Simulation summary

PBEsol (partly with r2SCAN force constants) + T-matrix and Boltzmann transport gives C on Zn's site in ZnTe in F-43m (neutral, 1e20 defects/cm³) (remark: the same calculation in r2SCAN missed its lab check; from a small supercell, whose images affect the defect strongly) a mean phonon-defect scattering rate (0.5 THz) of 0.34 ns⁻¹, a mean phonon-defect scattering rate (1 THz) of 13 ns⁻¹, a mean phonon-defect scattering rate (1.5 THz) of 38 ns⁻¹ and a mean phonon-defect scattering rate (2 THz) of 37 ns⁻¹.

r2SCAN + T-matrix and Boltzmann transport predicts that Cu on Hf's site in monoclinic HfO2 in P21/c (charge -2, 1 unpaired electron, Cu relaxed off the site, no free-carrier scattering, 1e20 defects/cm³) (remark: this method missed its lab check on dopants that give free carriers; the defect's scattering is probably a little low; leaves out scattering by the defect's spin or reorientation; the host's anharmonic force constants fit less well than usual) has a mean phonon-defect scattering rate (1.5 THz) of 8.6 ns⁻¹, a mean phonon-defect scattering rate (2 THz) of 28 ns⁻¹, a mean phonon-defect scattering rate (3 THz) of 74 ns⁻¹, a mean phonon-defect scattering rate (4 THz) of 82 ns⁻¹, a mean phonon-defect scattering rate (6 THz) of 91 ns⁻¹ and a mean phonon-defect scattering rate (8 THz) of 110 ns⁻¹.